Calculated properties

| Crystal | Space group | Functional | Result |
|---|---|---|---|
| Pd4AgGa | Cmmm | r2SCAN | interband ε2 (3 eV) 9.7; interband ε2 (5 eV) 5.5 |
| SrRuZn2Ga | P4/mmm | r2SCAN | nearest neighbours (Ru–Ga) 2.36 Å; nearest neighbours (Ru–Zn) 2.41 Å; nearest neighbours (Sr–Zn) 3.37 Å |
| NaHf2VF11 | C2/m | r2SCAN+U | elastic constant (C46) -7.6 GPa |
| Ba4Th3PuN8 | R-3m | r2SCAN | calculated band gap with spin-orbit coupling 0.00 eV |
| SrIrP | P213 | r2SCAN | colour CIELAB (L*) 75; colour CIELAB (a*) -6; colour CIELAB (b*) -3; colour CIELAB (C*) 7 |
| YFe2B6 | Immm | r2SCAN | plasma frequency 1.76 eV; rms Fermi velocity 2.22 ×10⁵ m/s; resistivity times mean free path 39.2 ×10⁻¹⁶ Ω m²; lowest plasma frequency 1.66 eV; highest plasma frequency 1.86 eV; resistivity times mean free path along best axis 37.7 ×10⁻¹⁶ Ω m² |
| Sc4Ag3Al | R-3m | r2SCAN | absorption of a small sphere in water (400 to 700 nm) 23 μm²/μm³; absorption of a small sphere in water (700 to 1350 nm) 9.9 μm²/μm³ |
| KMgIrH6 | P312 | r2SCAN | electron density of states mass 1.7 m_e; effective density of conduction states at 300 K 5.5e+19 per cm³; distance to the next conduction band 1.47 eV; hole mass 19 m_e; hole density of states mass 34 m_e; effective density of valence states at 300 K 4.9e+21 per cm³ |